Calculated properties

## Nb18P3O50 in P1
r2SCAN results
volume: 14 Å³/atom

## SrPdZn6 in P4/mmm
r2SCAN results
volume: 19 Å³/atom

## V3Mn2 in P4/mmm
r2SCAN results
volume: 13 Å³/atom

## Zr6Ir7Ga16 in Fm-3m
r2SCAN results
volume: 16 Å³/atom

## La2Mg5Ag3 in Cmc21
r2SCAN results
volume: 24 Å³/atom

## HfI2Cl2 in P2/c
r2SCAN+rVV10 results
volume: 34 Å³/atom

## Rb2PuO2F4 in C2/m
r2SCAN results
volume: 18 Å³/atom

## Ce7Rh3 in P63mc
r2SCAN results
volume: 27 Å³/atom

## Ni2Pd6Au in C2/m
r2SCAN results
volume: 14 Å³/atom

## Ba3Ni2NpO9 in P-3m1
r2SCAN+U results
volume: 14 Å³/atom

## BaAtF in P4/nmm
r2SCAN+rVV10 results
volume: 30 Å³/atom

## Pd4InSb12 in Im-3
r2SCAN+rVV10 results
volume: 25 Å³/atom